Computed values

At the PET-OMat-S (machine-learned potential) level, cubic ordered Rb0.75Na0.25 (Fm-3m) shows an alloy formation energy referenced to the Im-3m phases of rubidium and sodium of 24.35 meV per atom.